DFT results

Calculations on a C atom (in a molecule with no bond to the surface; bonded to 3 H and O) of intact adsorbed Hf(MeCp)2Me(OMe) on α-cristobalite SiO2(101) with 2.4 OSiMe3 and 2.4 OH per nm² (coverage 0.61 per nm²) with r2SCAN ΔSCF on r2SCAN+rVV10 geometries (remark: its lab check passed, but had no case like this; one of several forms of this termination) yield a BE(C 1s) relative to E_vac of the surface prior to adsorption (single-line experimental calibration) of 290.38 eV.